| Formula | System | Method | Remark | Nuclear quadrupole coupling constant C_Q of ¹⁷O [MHz] |
|---|---|---|---|---|
| melt-quenched amorphous InGaZnO4 (quench rate 270 K/ps) | O atom (bonded to 2 Ga and 2 Zn; 3.77 Å from the defect) at an O vacancy holding one H (charge -1; as H on metal; the missing O was bonded to 2 In, 1 Ga and 1 Zn; nearest metals Zn at 1.8 Å, In at 1.8 Å, Ga at 1.9 Å, In at 2.7 Å and Ga at 3.3 Å) | HSE06 on r²SCAN geometries | such values missed their lab check; a learned potential made the glass; it may ionize in a larger cell; metals trap two of the electrons, and in HSE06 such forms are almost never as stable as charge +1; includes a lasting rearrangement of the glass | -2.81 |